Calculated properties

We ran PBEsol on HSE06 geometries on the Zr(Al)–H(i) pair in α-Al2O3 (R-3c) (charge +1, spin 1/2, about C1 symmetry, nucleus: Al with 6 O at 1.88 to 1.94 Å and 1 H at 1.95 Å, 1.95 Å from the atom with the most spin) (remark: this charge is never the stable one) and found that its quadrupole coupling eQVzz/h of ²⁷Al is 1.18 MHz and its net spin on the atom (in its Voronoi cell) is -0.001 electrons.
We ran HSE06 on the Hf(Al)–Mg(Al) pair in AlN (charge +1, spin 1/2, about Cs symmetry, nucleus: Al with 4 N at 1.89 to 1.90 Å, 2.85 Å from the atom with the most spin) and found that its quadrupole coupling eQVzz/h of ²⁷Al is 1.28 MHz, its field-gradient asymmetry η is 0.19, its net spin on the atom (in its Voronoi cell) is -0.005 electrons, its net s spin on the atom (in its PAW sphere) is 0.001 electrons, its net p spin on the atom (in its PAW sphere) is -0.002 electrons and its net d spin on the atom (in its PAW sphere) is -0.001 electrons.
We ran TASK on Si on C's site near the interface of SiO2 on 4H-SiC(11-20) (2.0 Å into the 4H-SiC from interface 1, at a site bonded to 4 Si) (remark: one site in one model; shallow levels aren't counted; includes a wider rearrangement of the stack) and found that its stable charge with the Fermi level at the VBM of 4H-SiC is 2 e and its stable charge with the Fermi level at the CBM of 4H-SiC is 0.00 e.
We ran PBEsol on the band of the twist of CH2 bonded to C and N (mixed with the wag of CH2 bonded to C and N; the higher in wavenumber of 2 such; one mode per cell) at the reacting site before the step O-H* + O-SiH2(NEt2)* → (O)2SiH2* + HNEt2 (earlier: SiH2(NEt2)2 binds at O-H and loses NEt2 as HNEt2) on amorphous InGaZnO4 surface model (OH coverage = 6.9 nm⁻²) (1.2 nm² cell) (remark: not checked against measurements; one small patch, and a learned potential made the glass; rough, from few k-points) and found that its infrared intensity (per cell, summed over both in-plane directions) is 0.4 km/mol.
When the aqueous cleavage of the Ge-Ge bond of GeH3-GeH3 (a cluster model of germanium) by acid hydrolysis with H3O⁺ (3 further explicit waters, etchant at 1 mol/L, direct path with no adduct) is calculated with ωB97M-V/SMD//B3LYP-D4 (remark: this method missed its lab check), the Gibbs energy of the reactant complex relative to the separated reactants (25 °C) is 34.4 kJ/mol, the Gibbs energy of the transition state relative to the separated reactants (Ge-O forms, Ge-Ge breaks and 2 H transfers, 25 °C) is 192.7 kJ/mol and the Gibbs energy of the product complex relative to the separated reactants (25 °C) is 41.2 kJ/mol.
We ran rev-vdW-DF2 on adsorbed diethylzinc on clean RuO2(110) (coverage 0.85 per nm², intact) (remark: at best metastable, as a reacted form is lower in r2SCAN+rVV10) and found that its shortest bond from adsorbate Zn to surface Ru is 2.68 Å.
When cation-deficient wurtzite Zn0.67Mg0.33O with 2.08% of cation sites vacant to compensate Al on 4.17% of cation sites (stress-free, one quasi-random Zn29Mg16Al2O48 cell, lowest unconstrained path found for polarization reversal in 48 formula units) is calculated with HSE06 on r²SCAN+rVV10 geometries, the calculated band gap (at the transition state) is 3.33 eV.
We ran binary-encounter-Bethe (BEB) theory on G0W0 levels//ωB97X-D3(BJ) on gaseous MoO2 (name: molybdenum dioxide) (remark: not checked against measurements) and found that its electron-impact ionization rate coefficient (Maxwellian electrons, kT = 2 eV) is 3e-16 m³/s, its electron-impact ionization rate coefficient (Maxwellian electrons, kT = 3 eV) is 2.2e-15 m³/s, its electron-impact ionization rate coefficient (Maxwellian electrons, kT = 5 eV) is 1.3e-14 m³/s and its electron-impact ionization rate coefficient (Maxwellian electrons, kT = 10 eV) is 6.1e-14 m³/s.
When the band of the antisymmetric N-H stretch of weakly hydrogen-bonded NH2 bonded to Si (3 modes per cell) at the reacting site before the step N-H* + Si(nPr)(OMe)3 → N-Si(nPr)(OMe)2* + MeOH on β-Si3N4(0001) with 6.0 NH2 and 6.0 NH per nm² (1.5 nm² cell) is calculated with PBEsol (remark: such values missed their lab check in r2SCAN+rVV10), the harmonic wavenumber (intensity-weighted mean) is 3509 cm-1.
When an O atom (bonded to 1 In and 3 Zn; 2.69 Å from the defect) at an O vacancy with one H 3.7 Å away (charge -1; as H on metal; the missing O was bonded to 1 In and 2 Zn; the metals nearest to the vacant site are Zn at 1.7 Å, In at 1.8 Å, Zn at 1.8 Å, Zn at 3.0 Å and In at 3.4 Å) in amorphous In-Zn oxide (In:Zn = 2:1) is calculated with r2SCAN (remark: such values missed their lab check; a learned potential made the glass; it may ionize in a larger cell; metals trap two of the electrons, and in HSE06 such forms are almost never as stable as charge +1), the quadrupole coupling C_Q of ¹⁷O is 2.48 MHz and the field-gradient asymmetry η is 0.60.
When a random O atom in a-In–Ga–Zn–O with cation ratio In:Ga:Zn = 3:2:1 (defect-free) is calculated with LAK with a full core hole on r²SCAN geometries (remark: such values missed their lab check; a learned potential made the glass), the onset of the O K-edge absorption (where the cross-section reaches 0.25 Mb, with 1 eV broadening, calibrated to ZnO's measured peak, mean over the 4 sites where it's bonded to 2 In, 1 Ga and 1 Zn) is 532.09 eV, the onset of the O K-edge absorption (where the cross-section reaches 0.25 Mb, with 1 eV broadening, calibrated to ZnO's measured peak, mean over the 3 sites where it's bonded to 2 In and 1 Zn) is 531.04 eV, the onset of the O K-edge absorption (where the cross-section reaches 0.25 Mb, with 1 eV broadening, calibrated to ZnO's measured peak, mean over the 7 sites where it's bonded to 3 In and 1 Ga) is 531.90 eV, the onset of the O K-edge absorption (where the cross-section reaches 0.25 Mb, with 1 eV broadening, calibrated to ZnO's measured peak, mean over the 5 sites where it's bonded to 3 In and 1 Zn) is 531.60 eV, the onset of the O K-edge absorption (where the cross-section reaches 0.25 Mb, with 1 eV broadening, calibrated to ZnO's measured peak, mean over the 5 sites where it's bonded to 4 In) is 531.64 eV and the onset of the O K-edge absorption (where the cross-section reaches 0.25 Mb, with 1 eV broadening, calibrated to ZnO's measured peak, mean over the 3 sites where it's bonded to 1 In and 2 Ga) is 531.97 eV.
When the reaction WF6 → WF5* + F* (dissociative adsorption) on bare monoclinic HfO2(-111) (1.31 nm² cell) is calculated with transition-state theory on r²SCAN+rVV10 (remark: this method missed its lab check on barriers), the log10 of the rate constant of crossing the barrier in s⁻¹ (from the adsorbed state, 100 °C) is 9.2, the log10 of the rate constant of crossing the barrier in s⁻¹ (from the adsorbed state, 200 °C) is 10.0, the log10 of the rate constant of crossing the barrier in s⁻¹ (from the adsorbed state, 300 °C) is 10.5 and the log10 of the rate constant of crossing the barrier in s⁻¹ (from the adsorbed state, 400 °C) is 10.8.
When the surface step Rh(CH2CHCH2)(CO)(ads) → Rh(CO)(ads) + CH2CHCH2(ads) on Al/Rh-terminated RhAl(110) with a preadsorbed AlCl coverage of 4.9 nm⁻² (1.01 nm² cell) is calculated with harmonic transition-state theory on rev-vdW-DF2 (remark: this method missed its lab check on clean surfaces' barriers), the log10 of the backward rate constant in s⁻¹ (300 °C, per site at unit coverages) is 4.4.
When TS1 (aqueous Si–N cleavage by HF2⁻, Si(NH2)3-NHBH2 cluster model of SiBN) (3 further explicit waters, etchant at 1 mol/L, associative path; at this point: Si-F forms and H transfer) is calculated with ωB97M-V/SMD//B3LYP-D4, the Si-N Wiberg bond order (bond to the leaving group) is 0.61, the intrinsic atomic orbital charge on the central Si is 1.73 e, the intrinsic atomic orbital charge on the leaving N is -0.93 e and the Si-F Wiberg bond order (forming bond) is 0.25.
When an O atom (neighbours Ga at 1.84 Å (which has 4 O), Zn at 1.90 Å (4 O), Ga at 1.97 Å (5 O)) in a-In–Ga–Zn–O with cation ratio In:Ga:Zn = 2:1:3 (defect-free, quenched sample 5, 1 eV broadening, energy scale calibrated to ZnO's measured peak) is calculated with r²SCAN with half a core hole (remark: not checked against measurements; a learned potential made the glass), the peak cross-section of the O K-edge absorption (1st of 3 peaks) is 1.05 Mb, the peak cross-section of the O K-edge absorption (2nd of 3 peaks) is 0.87 Mb and the peak cross-section of the O K-edge absorption (3rd of 3 peaks) is 0.55 Mb.
We ran r²SCAN ΔSCF on an O atom (of a hydroxyl; neighbours Ga at 1.93 Å (which has 5 O), In at 2.21 Å (6 O), Ga at 2.34 Å (5 O); H at 0.983 Å; 0.98 Å from the defect) at interstitial H (charge +1; as a hydroxyl; nearest metals Ga at 2.4 Å, In at 2.6 Å, Ga at 2.8 Å, Ga at 2.9 Å and In at 3.0 Å) in In-Ga-O in the amorphous phase (In:Ga at. ratio 2:1) (remark: a learned potential made the glass; without the cell's charged background, about 0.2 eV higher per unit of positive charge) and found that its core-level O 1s binding-energy shift (relative to its element's mean in the defect-free film) is 1.44 eV.
We ran HSE06 on H_i in a-Ga2O3 (180-atom sample no. 8, Fermi level at the conduction band minimum, against ½H2) (remark: a learned potential made the glass; not checked against measurements) and found that its formation energy at the most stable site (charge -1, as a hydroxyl beside two trapped electrons) is 0.30 eV.
When CH3 on Al-terminated RuAl(100) pre-covered with 3.1 Cp nm⁻² (1.61 nm² cell) is calculated with r²SCAN+rVV10//rev-vdW-DF2 (remark: the same calculation in rev-vdW-DF2 missed its lab check on clean surfaces), the adsorption energy (negative if bound) is -1.83 eV.
When the band of the bend of CH bonded to two C and Hf (the 5th highest in wavenumber of 6 such; 4 modes per cell) at the reacting site after the step O-H* + HfCp2Me2 → O-Hf(C5H5)2Me* + CH4 on hydroxylated α-cristobalite SiO2(101) (single silanols, 4.9 OH/nm²) (1.6 nm² cell) is calculated with PBEsol (remark: such values missed their lab check in r2SCAN+rVV10; the product may have lower forms), the harmonic wavenumber (intensity-weighted mean) is 901 cm-1.
When an isolated [100] nanowire with a diameter of 0.73 nm, made of Ni (Fm-3m) (14 atoms per repeat, 300 K, current along the wire) is calculated with r²SCAN on rescaled PBEsol geometries (remark: not checked against measurements; a lower magnetic state may have been missed), the ballistic conductance is 6.66 G₀, the ballistic conductance per cross-sectional area is 1.22 ×10¹⁵ S/m², the ratio to the bulk's ballistic conductance per area is 0.724, the ratio to the bulk's conductivity (at the same constant relaxation time) is 0.760 and the share of the ballistic conductance in the majority spin channel is 44 %.
When amorphous Ti47N33O20 with one Ti atom replaced by Zn (mean over sites) is calculated with PBEsol on r²SCAN geometries (remark: not checked against measurements; a learned potential made the glass; some hops end in hardly any well; only 1 site gave a value; sites were chosen for an easy hop of the host's atom), the barrier to hop into a neighbouring Ti vacancy is 0.22 eV and the activation energy of the vacancy hop relative to Ti's own (barrier difference less binding) is -1.01 eV.
When HF2⁻ attack on a Ga(OH)F(H2O)-NHGa(OH)2(H2O) cluster representing GaN with Ga–N bond rupture in aqueous medium (3 further explicit waters, etchant at 1 mol/L, a path on which the metal first binds the new group) is calculated with PBE0-D3(BJ)/SMD//B3LYP-D4 (remark: this method missed its lab check; includes the metal's uptake of water; the metal may hold too few waters; forms with a further bridge, which can be much lower, were left out), the Gibbs energy of the product complex relative to the separated reactants (25 °C) is -34.6 kJ/mol.
When the reaction BCl* → B* + Cl* (decomposition of an adsorbed fragment; the group's Cl moves to a surface Ge atom that is bonded to its site) bridging neighbouring atoms of two dimers in one row (Si and Si) on otherwise clean Si0.5Ge0.5(001)-2×1, strained to the lattice of Si (−2.0%) (2.36 nm² cell) is calculated with r²SCAN+rVV10 (remark: a state with two lone dangling bonds may have a lower, spin-polarized form; one random arrangement of the alloy; the reference surface relaxed to a lower form), the zero-point correction to the reaction energy is -0.01 eV.
When SiH3Cl on Si-terminated Mo3Si(110) with 8.9 preadsorbed Si atoms per nm² (1.35 nm² cell) is calculated with RPBE//rev-vdW-DF2 (remark: the same calculation in rev-vdW-DF2 missed its lab check on clean surfaces), the adsorption energy (negative if bound) is 0.18 eV.